Calculated properties

| Formula | Symmetry | System | Functional | Result |
|---|---|---|---|---|
| orthorhombic YNaSTe | Cmmm, No. 65 | - | DFT-r2SCAN | mean electronic relative permittivity 6.398; long-wavelength refractive index (mean over directions) 2.530 |
| orthorhombic Hf2CrN3 | Immm, No. 71 | -0.75% (001) biaxial strain | DFT-HSE06 | calculated band gap 0.00 eV |